Calculated properties

At the HSE06 (VASP, on a learned potential's structure) level, a single Ge jump along O-Si-O (central Si in the +4 oxidation state) at the SiO₂-on-Si(110) interface (model A, site no. 8, Si-O-Si bond angles 129° and 153°) shows a reaction energy ΔE for the diffusion step of -0.147 eV and an activation energy for migration of 0.49 eV.
At the PET-MAD (a learned potential) level, Li hopping along Si⁰-Si³⁺-O at a thick Si(001)/SiO2 interface, model H (entry 22: Si-Si 2.42 Å, Si-O-Si 142°) shows a reaction energy ΔE for the diffusion step of 0.245 eV and an activation energy for migration of 0.263 eV.
According to PET-MAD (a learned potential), Sn hopping along Si⁴⁺-O-Si⁴⁺ in amorphous SiO2, model G (across 42: Si-O-Si 152°) has a reaction energy ΔE for the diffusion step of -0.0767 eV and an activation energy for migration of 1.31 eV.
At the HSE06 (CP2K, on relaxed structures, mesh: 1) level, N hopping along Si¹⁺-B(for O)-P(for Si³⁺) at a Si(001)/SiO2 interface, model B (across 31: Si-O-Si 167°) at +8.5% strain with charge +1 shows a reaction energy ΔE for the diffusion step of -0.819 eV and an activation energy for migration of 2.93 eV.
According to PET-MAD (a learned potential), the Sb jump along Si(0)–Si(II)–O in model C of a thick interface between Si(001) and SiO₂ (case 30, Si–Si distance 2.33 Å, Si–O–Si angle 141°) has a reaction energy ΔE for the diffusion step of -0.935 eV and an activation energy for migration of 0.886 eV.
According to HSE06 (CP2K, on a learned potential's structure, mesh: 2), S hopping along Si¹⁺-O-Si⁴⁺ at a Si(110)/SiO2 interface, model C (across 10: Si-O-Si 135°) has a reaction energy ΔE for the diffusion step of 0.255 eV and an activation energy for migration of 0.813 eV.
According to PET-MAD (a learned potential), C hopping along O-Si³⁺-O in amorphous SiO2 with an oxygen vacancy (around 2: Si-O-Si 115° and 119°) at +0.2% strain has a reaction energy ΔE for the diffusion step of 0.372 eV and an activation energy for migration of 2.30 eV.
At the r2SCAN (VASP, on a learned potential's structure) level, the (001) Si/SiO₂ interface (model B) with oxygen diffusing along Si³⁺-Si³⁺-O (entry #2, Si-Si = 2.26 Å, Si-O-Si = 125°) shows a reaction energy ΔE for the diffusion step of 6.32 eV and an activation energy for migration of 6.89 eV.
According to PET-MAD (a learned potential), boron diffusing along the Si²⁺–O–Si³⁺ bridge (across site 30, ∠Si–O–Si = 171°) at a rough Si(001)/SiO₂ interface strained by +6.0% has a reaction energy ΔE for the diffusion step of 0.343 eV and an activation energy for migration of 1.32 eV.
According to PET-MAD (a learned potential), the As hop via Si3+–O–Ge with Ge replacing Si4+ in model B of the SiO₂/Si(001) interface (crossing 10, ∠Si–O–Si = 138°) has a reaction energy ΔE for the diffusion step of -1.21 eV and an activation energy for migration of 0.505 eV.
At the HSE06 (VASP, on relaxed structures, test path: True) level, S hopping along O-Si⁴⁺-CH2(for O) in amorphous SiO2 with an oxygen vacancy (around 128: Si-O-Si 166° and 131°) shows a reaction energy ΔE for the diffusion step of -1.97 eV and an activation energy for migration of 1.97 eV.
According to PET-MAD (a learned potential), P migration along the O–Ge–O path (Ge substituting for Si⁴⁺) at the Si(001)/SiO₂ interface (model A, around site 12, Si–O–Si angles of 136° and 139°) has a reaction energy ΔE for the diffusion step of 0.883 eV and an activation energy for migration of 1.52 eV.
At the PET-MAD (a learned potential) level, the copper defect of charge +1 moving along an O-Si⁴⁺-O linkage in amorphous SiO₂ (structure B, around site 1, Si-O-Si bridging angles 117° and 130°) shows a reaction energy ΔE for the diffusion step of -0.492 eV and an activation energy for migration of 0.244 eV.
According to r2SCAN (CP2K, relaxed), xenon diffusion via the O–Si⁴⁺–O path around site 21 (∠Si–O–Si = 150° and 141°) in Si(001)/SiO₂ interface model B has a reaction energy ΔE for the diffusion step of -0.858 eV and an activation energy for migration of 5.42 eV.
According to r2SCAN (VASP, relaxed, arrangements: 3), Al hopping along Si²⁺-O-Ge(for Si⁴⁺) at a Si(001)/SiO2 interface, model B (across 21: Si-O-Si 150°) has a reaction energy ΔE for the diffusion step of -0.765 eV and an activation energy for migration of 0.484 eV.
At the r2SCAN (CP2K, on a learned potential's structure, repeats: 2x1x1) level, the O→Si⁴⁺→N hop of Li around site 20 in a-SiO₂ model E (N on the O site, Si-O-Si bond angles of 120° and 127°) shows a reaction energy ΔE for the diffusion step of -0.538 eV and an activation energy for migration of 1.49 eV.
At the hybrid DFT (HSE06) level, Tl hopping along O-Si⁴⁺-O at a Si(001)/SiO2 interface, model A (around 30: Si-O-Si 161° and 154°) at +5.0% strain shows a reaction energy ΔE for the diffusion step of 0.0449 eV and an activation energy for migration of 0.312 eV.
According to PET-MAD (a learned potential), C hopping along CH2(for O)-Si⁴⁺-CH2(for O) at a Si(110)/SiO2 interface, model D (around 31: Si-O-Si 158° and 132°) at -1.5% strain has a reaction energy ΔE for the diffusion step of -3.70 eV and an activation energy for migration of 1.19 eV.
According to PET-MAD (a learned potential), O migrating along Ge-CH₂-Si⁴⁺ (Ge substituting for Si⁴⁺ and CH₂ for O) in amorphous SiO₂ (model B, across 24, Si-O-Si bond angle 135°) under -2.1% strain has a reaction energy ΔE for the diffusion step of -0.589 eV and an activation energy for migration of 1.95 eV.
At the PET-MAD (a learned potential) level, Si migration along Si⁴⁺–O–Si⁴⁺ in a-SiO₂ under +8.0% strain (model B, crossing 27, ∠Si–O–Si = 137°) shows a reaction energy ΔE for the diffusion step of 0.0694 eV and an activation energy for migration of 1.30 eV.
At the r2SCAN (VASP, relaxed) level, Se migrating via a 130° Si⁴⁺-O-Si⁴⁺ linkage (across linkage 16) in model B of the amorphous SiO₂ network strained by -2.1% shows a reaction energy ΔE for the diffusion step of 0.064 eV and an activation energy for migration of 0.995 eV.
At the r2SCAN (CP2K, on a learned potential's structure) level, Al hopping along Si¹⁺-Si³⁺-O at a rough Si(001)/SiO2 interface (entry 16: Si-Si 2.34 Å, Si-O-Si 138°) shows a reaction energy ΔE for the diffusion step of -1.88 eV and an activation energy for migration of 0.0647 eV.
According to hybrid DFT (HSE06), Ga migration along O-Y-O (Y substituting for Si⁴⁺) at the Si(110)/SiO₂ interface under +4.5% strain (model C, around site 2, Si-O-Si angles 123° and 140°) (remark: the structure didn't stay intact) has a reaction energy ΔE for the diffusion step of 0.217 eV and an activation energy for migration of 0.274 eV.
According to PET-MAD (a learned potential), Pd hopping along Si⁰-Si³⁺-CH2(for O) at a Si(111)/SiO2 interface, model A (entry 45: Si-Si 2.36 Å, Si-O-Si 141°) with charge -1 has a reaction energy ΔE for the diffusion step of 1.30 eV and an activation energy for migration of 1.41 eV.
According to PET-MAD (a learned potential), Be hopping along O-Si⁴⁺-O at a Si(001)/SiO2 interface, model B (around 21: Si-O-Si 150° and 141°) at +5.0% strain has a reaction energy ΔE for the diffusion step of -1.10 eV and an activation energy for migration of 0.588 eV.
At the hybrid DFT (HSE06) level, arsenic diffusing along the Si²⁺–O–Si³⁺ bridge (across site 30, ∠Si–O–Si = 171°) at a rough Si(001)/SiO₂ interface strained by +6.0% shows a reaction energy ΔE for the diffusion step of 0.00260 eV and an activation energy for migration of 1.84 eV.
According to r2SCAN (VASP, on a learned potential's structure), Si hopping along Si⁰-C(for Si¹⁺)-CH2(for O) at a Si(110)/SiO2 interface, model A (entry 46: Si-Si 2.36 Å, Si-O-Si 146°) at +1.4% strain has a reaction energy ΔE for the diffusion step of -1.32 eV and an activation energy for migration of 0.6 eV.
At the PET-MAD (a learned potential) level, B hopping along Si²⁺-N(for O)-Ge(for Si⁴⁺) at a Si(001)/SiO2 interface, model B (across 32: Si-O-Si 168°) at +7.0% strain shows a reaction energy ΔE for the diffusion step of -0.359 eV and an activation energy for migration of 2.25 eV.
At the PET-MAD (a learned potential) level, P migration along Si²⁺-O-Si⁴⁺ at the Si(001)/SiO₂ interface in charge state +1 (model B, across site 29, Si-O-Si angle 160°) shows a reaction energy ΔE for the diffusion step of 0.452 eV and an activation energy for migration of 1.10 eV.
According to PET-MAD (a learned potential), the Ge jump along Si(0)–C–CH₂ with C substituted for Si(I) and CH₂ for O at the SiO₂/Si(110) interface (model A, entry 46, r(Si–Si) = 2.36 Å, θ(Si–O–Si) = 146°, strain ε = -1.5%) has a reaction energy ΔE for the diffusion step of -0.703 eV and an activation energy for migration of 1.66 eV.
According to hybrid DFT (HSE06), O migration along NH–Si⁴⁺–SiH₂ (NH and SiH₂ each substituting for O) at the Si(001)/SiO₂ interface (model B, around site 23, Si–O–Si angles 151° and 169°) has a reaction energy ΔE for the diffusion step of -4.04 eV and an activation energy for migration of 1.47 eV.
At the PET-MAD (a learned potential) level, B diffusion along Si³⁺-Ge-O (Ge replacing the other Si³⁺) in amorphous SiO₂ containing an oxygen vacancy (entry 6, Si-Si distance 2.32 Å, Si-O-Si angle 155°) under -1.0% strain shows a reaction energy ΔE for the diffusion step of -0.726 eV and an activation energy for migration of 1.31 eV.